{"compound": "RaMgPH", "space_group": "P3m1", "system": "-1% (0001) biaxial strain", "method": "HSE06 hybrid DFT", "remark": "without LO-TO splitting", "ω_max(Γ) [cm⁻¹]": 1035}